First-principles data

- gas-phase reaction Hf(tBu)(OMe)3 → HfH(OMe)3 + Me2C=CH2: PBE0-D3(BJ) (remark: not checked against measurements) reaction enthalpy at 298 K 99.0 kJ/mol, molar reaction entropy Δ_rS_m at 298 K and 1 bar 167 J/(mol K)
- gas-phase reaction ZnCl(NiPr2) → ZnHCl + iPrN=CMe2: ωB97M(2)//PBE0-D3(BJ) (remark: not checked against measurements) reaction enthalpy at 298 K 88.7 kJ/mol
- gas-phase reaction GeH3(OSiMe3) → GeH2 + SiMe3(OH): PBE0-D3(BJ) (remark: not checked against measurements) reaction enthalpy at 298 K 184.6 kJ/mol, molar reaction entropy Δ_rS_m at 298 K and 1 bar 148 J/(mol K)
- gas-phase reaction Al(N(CH3)2)2(acac) → Al(N(CH3)2)(CH3N)(acac) + CH3, acac: acetylacetonate: r²SCAN+rVV10//PBE0-D3(BJ) (remark: not checked against measurements) reaction enthalpy at 298 K 329.6 kJ/mol
- gas-phase reaction SiCl3(CH2CH2CH3) + Si(O)(OSiH3)3 → SiCl3(CH2CHCH3) + Si(OH)(OSiH3)3, second reactant: a molecular model of a non-bridging oxygen, which is an Si-O radical; surface modeled: silica: PBE0-D3(BJ)//ωB97X-D3(BJ) (remark: not checked against measurements) enthalpy of reaction at 298 K -107.4 kJ/mol
- gas-phase reaction of Al(CH3)3 with (CH3)3CNH2 to form Al((CH3)3CNH)(CH3)2 by proton transfer and CH4 elimination: CCSD(T)//ωB97X-D3(BJ) enthalpy of reaction at 298 K -101.6 kJ/mol
- gas-phase reaction Te(iPr)2 + NH3 → Te(iPr)(NH2) + C3H8: ωB97M-V//PBE0-D3(BJ) (remark: not checked against measurements) reaction enthalpy at 298 K 20.8 kJ/mol, reaction Gibbs energy, ΔrG, at T = 298 K and p = 1 bar 13 kJ/mol, reaction Gibbs energy, ΔrG, at T = 500 K and p = 1 bar 6 kJ/mol, reaction Gibbs energy, ΔrG, at T = 700 K and p = 1 bar 0.0 kJ/mol
- gas-phase reaction MoBr5 + NH3 → MoBr4(NH2) + HBr: CCSD(T)//PBE0-D3(BJ) (remark: not checked against measurements) reaction enthalpy at 298 K -3.4 kJ/mol
- gas-phase reaction SiH3(NiPr2) + HF → SiH3F + HNiPr2: CCSD(T)//PBE0-D3(BJ) (remark: not checked against measurements) reaction enthalpy at 298 K -87.1 kJ/mol
- the gas-phase insertion TaF5 + SiCl2 → Ta(SiCl2F)F4: ωB97M-V//ωB97X-D3(BJ) (remark: this method missed its lab check on transition metals' reaction enthalpies) enthalpy of reaction at 298 K -91.4 kJ/mol, Gibbs free energy of reaction at 100 °C and 1 bar -34.8 kJ/mol, Gibbs free energy of reaction at 200 °C and 1 bar -18.7 kJ/mol, Gibbs free energy of reaction at 300 °C and 1 bar -2.6 kJ/mol, Gibbs free energy of reaction at 400 °C and 1 bar 13.4 kJ/mol
- gas-phase reaction WOI4 → WOI3 + I: r²SCAN-D4//PBE0-D3(BJ) (remark: not checked against measurements) reaction enthalpy at 298 K 129.7 kJ/mol
- the gas-phase reaction SiMe3(NEt2) → SiMe3(NHEt) + C2H4: ωB97M-V//PBE0-D3(BJ) (remark: not checked against measurements) reaction enthalpy at 298 K 73.1 kJ/mol, reaction Gibbs energy, ΔrG, at T = 298 K and p = 1 bar 22 kJ/mol, reaction Gibbs energy, ΔrG, at T = 500 K and p = 1 bar -14 kJ/mol, reaction Gibbs energy, ΔrG, at T = 700 K and p = 1 bar -50 kJ/mol
- gas-phase reaction Al(CH3CH(CH3)O)(CH3)2 + Si(NH2)4 → Al(NHSi(NH2)3)(CH3CH(CH3)O)(CH3) + CH4, second reactant: a molecular model of an amino group; surface modeled: silicon nitride: ωB97M-V//ωB97X-D3(BJ) (remark: not checked against measurements; the new group bends back onto the metal, which a surface may not allow) enthalpy of reaction at 298 K -156.5 kJ/mol, Gibbs free energy of reaction at 100 °C and 1 bar -132.7 kJ/mol, Gibbs free energy of reaction at 200 °C and 1 bar -126.1 kJ/mol, Gibbs free energy of reaction at 300 °C and 1 bar -119.2 kJ/mol, Gibbs free energy of reaction at 400 °C and 1 bar -112.3 kJ/mol
- the gas-phase reaction CoCl2(tmeda) + NH3 → CoCl(NH2)(tmeda) + HCl, tmeda: tetramethylethylenediamine: ωB97M(2)//PBE0-D3(BJ) (remark: not checked against measurements) reaction enthalpy at 298 K 132.4 kJ/mol
- the gas-phase reaction CH3CH(CH3)OH → CH3C(CH3)OH + H: ωB97M(2)//PBE0-D3(BJ) (remark: not checked against measurements) reaction enthalpy at 298 K 393.5 kJ/mol
- gas-phase reaction Al(iPr-amd)(C2H5)2 → Al(CH3CH(CH3)NC(CH3)NCHCH3)(C2H5)2 + CH3, iPr-amd: N,N'-diisopropylacetamidinate: optB88-vdW//PBE0-D3(BJ) (remark: not checked against measurements) reaction enthalpy at 298 K 295.1 kJ/mol
- the gas-phase reaction BH2(nPr) → BH + C3H8: PBE0-D3(BJ) (remark: not checked against measurements) reaction enthalpy at 298 K 375.1 kJ/mol, molar reaction entropy Δ_rS_m at 298 K and 1 bar 126 J/(mol K)
- gas-phase abstraction Pt(MeCp)(CH3)3 + H → Pt(MeCp)(CH2)(CH3)2 + H2: r²SCAN-D4//ωB97X-D3(BJ) (remark: the same calculation in ωB97M-V missed its lab check on transition metals' reaction enthalpies) enthalpy of reaction at 298 K -34.0 kJ/mol
- gas-phase reaction Mg(NiPr2)2 → Mg(NHiPr)(NiPr2) + propene: ωB97M-V//PBE0-D3(BJ) (remark: not checked against measurements) reaction enthalpy at 298 K 78.0 kJ/mol, reaction Gibbs energy, ΔrG, at T = 298 K and p = 1 bar 18 kJ/mol, reaction Gibbs energy, ΔrG, at T = 500 K and p = 1 bar -24 kJ/mol, reaction Gibbs energy, ΔrG, at T = 700 K and p = 1 bar -66 kJ/mol
- gas-phase reaction Al(CH3CH(CH3)O)(CH3)2 + Si(O)(OSiH3)3 → Al(CH3CH(CH3)O)(CH2)(CH3) + Si(OH)(OSiH3)3, second reactant: a molecular model of a non-bridging oxygen, which is an Si-O radical; surface modeled: silica: r²SCAN-D4//ωB97X-D3(BJ) (remark: not checked against measurements; the pair has a much lower bound form, so the molecule may stay on the site instead) enthalpy of reaction at 298 K -93.4 kJ/mol
- the gas-phase reaction CF2CCHCCF → CFCCHCCF + F: r²SCAN-D4//PBE0-D3(BJ) (remark: not checked against measurements) reaction enthalpy at 298 K 450.1 kJ/mol
- gas-phase reaction CH3CHCHN(CH3)CH3 → HN(CH3)2 + CH3CCH: r²SCAN+rVV10//PBE0-D3(BJ) (remark: not checked against measurements) reaction enthalpy at 298 K 160.9 kJ/mol
- gas-phase reaction SiHCl3 → SiCl2 + HCl: ωB97M(2)//PBE0-D3(BJ) reaction enthalpy at 298 K 227.3 kJ/mol
- gas-phase oxidative addition IrCp + Si2H6 → Ir(SiH3)2Cp: PW6B95-D3(BJ)//ωB97X-D3(BJ) (remark: the same calculation in ωB97M-V missed its lab check on transition metals' reaction enthalpies; strong spin-orbit coupling is left out) enthalpy of reaction at 298 K -344.7 kJ/mol